First-principles data

DFT-HSE06 predicts that the Sr–W complex (Sr<sub>Hf</sub>–W<sub>Hf</sub>) in monoclinic hafnium oxide (charge +1, spin 1/2, about C1 symmetry, nucleus: Sr with 7 O at 2.33 to 2.47 Å, part of the defect, 2.37 Å from the atom with the most spin) (remark: this charge is never the stable one) has a ⁸⁷Sr QCC (eQV_zz/h) of -68.5 MHz, a η<sub>Q</sub> of 0.81, a Voronoi atomic spin population ρ of 0.017 electrons, a net s-electron spin within the atom's projector augmented-wave sphere of 0.007 electrons, a PAW-sphere p spin population of the atom of 0.010 electrons and an integrated d spin density inside the atomic PAW sphere of 0.009 electrons.